DFT results

At the r²SCAN+rVV10 level, trigonal Co2Rh7(0001) (P-31m) (t_film = 12.8 Å) (remark: not the ground state) shows a surface energy of 2.14 J/m2.
At the r2SCAN meta-GGA level, monoclinic Pb3SSe2(010) (C2/c) (t_film = 6.4 Å) shows a surface energy of 0.62 J/m2.
At the SevenNet-l3i5 (machine-learned potential) level, tetragonal Al3Ir2Mn(110) (P4/mmm) (t_film = 8.3 Å) shows a surface energy of 1.43 J/m2.
At the PET-OMAD-S (machine-learned potential) level, cubic PtSbTe(001) (P2_13) (t_film = 6.5 Å) (remark: doubtful: the cells may differ in a second way, such as a distortion that only some of them made, so their differences needn't come from the stated change) shows a surface energy of 0.46 J/m2.
At the HSE06 hybrid DFT level, the (10-10) surface of CoPt2 (P-62m) (18.9 Å film) (remark: doubtful: it includes the strain energy of another functional's geometry) shows a surface energy of 0.95 J/m2.
According to GGA-PBEsol, monoclinic CoRh(001) (P2/m) (t_film = 12.6 Å) has a surface energy of 2.31 J/m2.
At the r2SCAN meta-GGA level, rhombohedral Ni3PtSc4(11-20) (R-3m) (t_film = 4.5 Å) shows a surface energy of 1.34 J/m2.
At the HSEsol level, tetragonal Ag2La4O(100) (I4/mmm) (t_film = 12.4 Å) (remark: doubtful: it includes the strain energy of another functional's geometry) shows a surface energy of 0.94 J/m2.